K$_{4}$ThO$_{4}$ (space group C2/m) | HSE06 | E$_{form}$: -2.06 eV/atom
Zr3AlN (space group Cmcm), +0.8% biaxial strain in the (010) plane | HSE06 | density of electronic states g(E) within roughly 0.2 eV on either side of the Fermi level: 0.387 states/eV per atom | E$_{strain}$: 2.126 meV/atom | mean biaxial stress (tension positive): 2.432 GPa
TaCoNiAl (space group F$\bar{4}$3m) | PBEsol+DMFT | largest local d moment surviving at long times in the paramagnet: 0.374 Bohr magnetons | maximum instantaneous local moment of a d shell: 1.443 Bohr magnetons | quasiparticle mass enhancement 1/Z: 1.417
Po2As2Se (space group R-3m) | LDA | calculated band gap E$_{g}$: 0.00 eV